Compound	Symmetry	System	Theory	Remark	Result
MgGeO$_3$ ilmenite	-	-	AM05	-	harmonic average of the effective mass of holes over crystal directions 1.966 mₑ
Pt3Cu7	C2/m	-	r²SCAN	-	atomic volume 12.7 Å³/atom
tetragonal ordered Sr$_{2.5}$Ca$_{0.5}$Zn$_2$(110)	P4/mmm	slab thickness = 5.4 Å	r²SCAN	-	average nearest-neighbor distance 3.205 Å; vertical distance between the film's topmost and bottommost nuclei 3.061 Å; minimum distance between any two atoms 3.137 Å
monoclinic CdZn$_2$Se$_3$(010)	Cc	slab thickness = 18.4 Å	HISS	-	EA 3.89 eV
16H polytype of CdI$_2$	P6$_3$mc	atomically thin sheet, 2-layer slab	HSE12s	-	EA 3.63 eV
Fe3Al2Si3	P-1	W substituting for Fe (8-fold site), 1 in 12	MACE-MPA-0 (machine-learned potential)	-	substitution energy 0.94 eV
BaSrPt	P3m1	-	HSE03	doubtful	average v$_F$ 4.239 10⁵ m/s
tetragonal Y$_2$RuNi$_3$P$_4$	P$\bar{4}$m2	Sb$_{P}$ (site 2 of 3), 1/16 substitution	MS1	-	DOS near E$_F$ (about ±0.4 eV) 0.428 states/eV per atom
rhombohedral Rh$_3$Co$_4$	R$\bar{3}$m	-	r²SCAN	-	lattice constant a 2.617 Å; c-axis lattice parameter 43.91 Å; density 10.41 g/cc; average nearest-neighbor distance 2.553 Å; minimum distance between any two atoms 2.454 Å
cubic ordered PtSe$_{0.75}$S$_{0.25}$	Pm$\bar{3}$m	-	WC	-	DOS near E$_F$ (about ±0.4 eV) 0.516 states/eV per atom
tetragonal MgSc$_2$Pd$_3$	P4/mmm	-	r²SCAN	-	atomic volume 17.2 Å³/atom
Ca2PdZn4Si3	P-4m2	Ag substituting for Zn (site 1 of 3), 1 in 12	GGA-PBEsol	doubtful: it relaxed to a cell whose proportions differ from the given one's by over 8%	substitution energy 0.13 eV
trigonal Sc$_3$PdAl$_3$Si$_2$	P31m	Sn$_{Si}$, 1/6 substitution	LDA	doubtful: the average over energy may be far from the value at the Fermi level itself, and can even change the other way	DOS near E$_F$ (about ±0.4 eV) 0.439 states/eV per atom
orthorhombic AgIn$_5$(010)	Cmmm	slab thickness = 19.6 Å	r²SCAN+D3(BJ)	doubtful	DOS near E$_F$ (about ±0.2 eV) 0.357 states/eV per atom
orthorhombic AgHS	Aem2	atomically thin sheet, 1 ML	HISS	-	computed band gap 3.15 eV
TaNb4Ti2C7	R-3m	N substituting for C (next to 6 Ti), 14.3% N	HSE	-	DOS near E$_F$ (about ±0.4 eV) 0.282 states/eV per atom
tetragonal ScTiAg$_4$	P4/mmm	Pt$_{Ag}$ (next to 5 Ag, 4 Sc and 1 Ti), 1/16 substitution	HSE	-	DOS near E$_F$ (about ±0.4 eV) 0.299 states/eV per atom; spin polarisation near the Fermi level -1.98 %; total magnetic moment per cell 3.518 μB; maximum site-projected spin moment 1.127 μB
orthorhombic Hf$_2$MoPtSi$_2$	Pmc2$_1$	Sn$_{Si}$ (site 1 of 2), 1/8 substitution	mBEEF	-	DOS near E$_F$ (about ±0.4 eV) 0.548 states/eV per atom
α-AgGaO$_2$	-	Ti$_{Ag}$, 1/7 substitution	r²SCAN	-	lattice constant a 2.994 Å; c-axis lattice parameter 18.69 Å; average distance from the dopant site to its 2 nearest neighbors 1.974 Å; per-atom volume change ΔV/V$_0$ 0.504 %
wurtzite-derived Mg$_2$SbN$_3$(110)	-	slab thickness = 5.1 Å	HISS+SOC	-	computed band gap 2.48 eV
monoclinic Ca$_2$ScMoO$_6$	C2/m	-	r²SCAN	-	E$_f$ -3.08 eV per atom
KTlO	C2/m	(010) surface, 3.6 Å film	HSE	-	computed band gap 2.50 eV
CsHgFCl2	P21/m	(010) surface, 9.0 Å film	sX-LDA	doubtful: it includes the strain energy of another functional's geometry	surface formation energy 0.23 J/m^2
PdNi2B	Cmcm	-	PET-OMat-S (machine-learned potential)	without LO-TO splitting	maximum zone-center phonon frequency (no LO-TO splitting) 537 cm^-1
orthorhombic Mo$_4$Pt$_3$Ag	Cmm2	N$_{i}^{×}$, 32 atoms per supercell	LDA	-	DOS near E$_F$ (about ±0.4 eV) 0.663 states/eV per atom
orthorhombic ordered CaGa$_{0.5}$Al$_{0.5}$	Cmcm	Ga$_{Al}^{×}$, 32 atoms per supercell	r²SCAN+D4	-	DOS near E$_F$ (about ±0.4 eV) 0.553 states/eV per atom
CuIrRu8Ni6	C2/m	-	PET-OMat-S (machine-learned potential)	-	atomic volume 12.8 Å³/atom
tetragonal Ti$_4$Pt$_4$GeSi$_3$	I$\bar{4}$2m	Pt$_{Ti}^{×}$ (site 2 of 2), 24-atom supercell, referenced to the pure elements	MACE-MPA-0 (machine-learned potential)	-	energy of formation 2.77 eV
trigonal BaRuTeO$_6$	P312	-	HISS	-	atomic volume 15.1 Å³/atom
monoclinic Na$_4$SiCN$_4$	C2/m	-	AM05	doubtful: it includes the strain energy of another functional's geometry	enthalpy of mixing ΔH$_{mix}$ from the C2/m end members Na$_2$CN$_2$ and Na$_2$SiN$_2$ 25.99 meV/atom
SrFeN2	Cmce	-	optPBE-vdW	-	DOS near E$_F$ (about ±0.4 eV) 0.666 states/eV per atom
tetragonal ordered In$_{0.2}$Al$_{0.8}$Sb(100)	I$\bar{4}$	slab thickness = 9.8 Å	GGA-PBEsol	-	surface formation energy 0.82 J/m^2